We ran r2SCAN on the (1 0 0) face of Ta₄FeCo (I422, #97) (d_slab = 9.0 Å) and found that its work function Φ is 3.50 eV.
We ran vdW-DF2 on a (001) slab of MoIr₂ (film thickness ca. 11 Å, {0001} surface in the underlying hexagonal setting, Co substitution at the outermost Ir positions) and found that its work function Φ is 4.35 eV.
We ran HSE12s+SOC on the (1 0 0) face of BaRh₂GeP (I4mm, #107) (d_slab = 8.0 Å) and found that its work function Φ is 3.86 eV.
We ran PBEsol+SOC on the (1 1 0) face of PuSb₂ (plutonium diantimonide) (Cmce, #64) (d_slab = 8.6 Å) and found that its work function Φ is 3.71 eV.
When the (0 0 1) face of Zr₂VTe₄ (C2/m, #12) (d_slab = 12.1 Å) is calculated with r2SCAN, the work function Φ is 4.88 eV.
When the (112̄0) face of Hf₂CBi (P6₃/mmc, #194) (d_slab = 8.5 Å) is calculated with HSE06, the work function Φ is 4.13 eV.
We ran PBEsol on the (001) surface of SrPdIn (Pnma) (4.2 Å film) and found that its work function Φ is 2.57 eV.
When the (1 1 0) face of Mg₃Sc₄Ru (P4/mmm, #123) (d_slab = 4.5 Å) is calculated with HSE06, the work function Φ is 3.35 eV.
When the (101) surface of CuGaAl (P4/nmm) (9.9 Å film) is calculated with AM05, the work function Φ is 3.99 eV.
When copper on the platinum site (CuPt) in a sheet of PtPdTe₃S (sublattice concentration 1/4) is calculated with r2SCAN+rVV10 (remark: doubtful), the work function Φ is 4.76 eV.
We ran r2SCAN on the (100) surface of PtTe5 (P2/m) (10.2 Å film) and found that its work function Φ is 4.90 eV.
We ran vdW-DF-cx on a (101) slab of Ti₃Mo₂Zn (~9 Å thick ({310} of the parent cubic lattice), outermost Ti replaced by V) and found that its work function Φ is 3.22 eV.
We ran rVV10+SOC on the (1 1 0) face of CoPt₂Ni (P4/mmm, #123) (d_slab = 3.8 Å) and found that its work function Φ is 5.49 eV.
When the (0 1 0) face of TaNb₂Mo₃ (Amm2, #38) (d_slab = 8.0 Å) is calculated with MS-B86bl, the work function Φ is 3.59 eV.
We ran r2SCAN on the (1 1 0) face of Ta₂WCu (P4/mmm, #123) (d_slab = 6.9 Å) and found that its work function Φ is 4.79 eV.
When the (112̄0) face of Ba₃SnN (P6₃/mmc, #194) (d_slab = 15.1 Å) is calculated with r2SCAN, the work function Φ is 2.24 eV.
We ran PBEsol on the (100) surface of CrB-type NbB (Cmcm) (8.2 Å film) and found that its work function Φ is 4.05 eV. Experiment gives NbB (Cmcm) a work function of 3.61 eV (298 K).
When the (112̄0) face of Ag₆Cu (R3̄m, #166) (d_slab = 5.7 Å) is calculated with WC, the work function Φ is 4.03 eV.
When a (101̄0) slab of TaCrGe (~12 Å thick, indexed on the ordered crystal's axes) is calculated with HISS (remark: doubtful), the work function Φ is 4.36 eV.
We ran PBEsol on the (1 0 0) face of NbWMo₄ (Cmm2, #35) (d_slab = 4.7 Å) and found that its work function Φ is 4.07 eV.
When the (110) surface of Y4RuPt3 (P4/mmm) (9.7 Å film) is calculated with r2SCAN, the work function Φ is 3.38 eV.
We ran HSE06 on a (101) slab of Lu₂BiO₂ (~7 Å thick, indexed on the ordered crystal's axes, outermost Lu replaced by Y) (remark: doubtful) and found that its work function Φ is 2.55 eV.
When the (112̄0) face of Pd₂Cu₇ (P3̄1m, #162) (d_slab = 4.5 Å) is calculated with BEEF-vdW, the work function Φ is 4.87 eV.
When a (111) slab of SrTl₃ (thickness ≈ 8 Å, Ca substituted for the outermost Sr) is calculated with HSEsol, the work function Φ is 3.56 eV.
We ran BLYP on the (1 1 0) face of TiNb₂Mo (F4̄3m, #216) (d_slab = 4.5 Å) and found that its work function Φ is 3.99 eV.
When a (101) slab of RuIrCu (thickness ≈ 10 Å, Ni substituted for the outermost Cu) is calculated with HSE06, the work function Φ is 4.75 eV.
When the (1 0 0) face of marcasite iron disulphide (Pnnm, #58) (d_slab = 6.6 Å) is calculated with optB88-vdW, the work function Φ is 4.78 eV.
When the (0 1 0) face of Ag₅In₂Sn₂ (P1̄, #2) (d_slab = 20.3 Å) is calculated with HISS, the work function Φ is 4.10 eV.
When the (0 0 1) face of TaVSi (Pnma, #62) (d_slab = 3.9 Å) is calculated with r2SCAN+SOC, the work function Φ is 4.56 eV.
When a (100) slab of WPd₃ (~9 Å slab cut parallel to the {0001} planes of the hexagonal parent structure) is calculated with LDA, the work function Φ is 5.32 eV.
We ran MS-B86bl on the (1 1 0) face of Rb₂TcBr₂I₄ (C2/m, #12) (d_slab = 12.3 Å) and found that its work function Φ is 5.18 eV.
We ran r2SCAN+SOC on the (010) surface of La2PtGa (P21/m) (13.0 Å film) and found that its work function Φ is 3.10 eV.